Simulation summary

A neutral vacancy on the gold sublattice (V_Au) in K5AuAs2 (space group No. 194) (Au-rich limit) was studied in r²SCAN+rVV10, where its defect formation energy equals 1.78 eV.
A neutral vacancy on the tellurium sublattice (V_Te) in HfGeTe3 (space group No. 62) (Te-rich limit) was studied in r²SCAN+rVV10, where its defect formation energy equals 2.27 eV.
Within r²SCAN+U, a neutral vacancy on the oxygen sublattice (V_O) in SrMnP2O7 (space group No. 14) (O-rich limit) is found to have a defect formation energy of 4.28 eV.
Within r²SCAN, a neutral Pt vacancy in CePtSi2 (space group Cmcm) (Pt-rich) is found to have a defect formation energy of 3.67 eV.
A neutral N vacancy in Mg3BN3 (space group P63/mmc) (N-rich) was studied in r²SCAN, where its defect formation energy equals 3.86 eV.
Within r²SCAN+rVV10, a neutral vacancy on the tellurium sublattice (V_Te) in rhombohedral GeTe (Te-rich limit) is found to have a defect formation energy of 2.17 eV.
Within r²SCAN, a neutral vacancy on the sodium sublattice (V_Na) in Rb2NaAu2 (space group No. 15) (Na-rich limit) is found to have a defect formation energy of 0.67 eV.
Within r²SCAN, a neutral Pd vacancy in Ti2MnPdSb2 (space group R3m) (Pd-rich) is found to have a defect formation energy of 1.85 eV.
Within r²SCAN+rVV10, a neutral vacancy on the indium sublattice (V_In) in Ba3In4Bi4 (space group No. 71) (In-rich limit) is found to have a defect formation energy of 0.31 eV.
Within r²SCAN, a neutral vacancy on the magnesium sublattice (V_Mg) in Mg3ZnTe4 (space group No. 121) (Mg-rich limit) is found to have a defect formation energy of 4.24 eV.
A neutral vacancy on the lanthanum sublattice (V_La) in La2Rh3Si5 (space group No. 72) (La-rich limit) was studied in r²SCAN, where its defect formation energy equals 4.85 eV.
A neutral vacancy on the selenium sublattice (V_Se) in Na4MgSi2Se6 (space group No. 5) (Se-rich limit) was studied in r²SCANh, where its defect formation energy equals 2.82 eV.
Within r²SCAN+rVV10, a neutral vacancy on the calcium sublattice (V_Ca) in LiCaBr3 (space group No. 11) (Ca-rich limit) is found to have a defect formation energy of 8.15 eV.
A neutral vacancy on the oxygen sublattice (V_O) in CaHfSi2O7 (space group No. 5) (O-rich limit) was studied in r²SCAN, where its defect formation energy equals 6.04 eV.
A neutral N vacancy in Hf3SiN2 (space group P63/mmc) (N-rich) was studied in r²SCAN, where its defect formation energy equals 3.55 eV.
A neutral vacancy on the strontium sublattice (V_Sr) in SrAuSi3 (space group No. 107) (Sr-rich limit) was studied in r²SCAN, where its defect formation energy equals 3.19 eV.